{"compound": "CaTiTeO6", "space_group": "P21/c, no. 14", "method": "r2SCAN meta-GGA", "shear modulus [GPa]": 60, "Young's modulus [GPa]": 154}
{"compound": "ordered Sn0.5Si0.5F3", "space_group": "C2/c, no. 15", "method": "r²SCAN+rVV10", "formation energy [eV per atom]": -3.1}